First-principles data

According to RPBE, interstitial O at the asymmetric 86° grain boundary (8 -9 1 5)/(4 -3 -1 -15) in hcp Ru (site ranked 58 of 143 from the most stable by a learned potential, 0.97 solute atoms per nm²) (remark: not checked against measurements) has an energy of segregation from the most favorable bulk Ru site (negative for exothermic segregation) of -1.23 eV.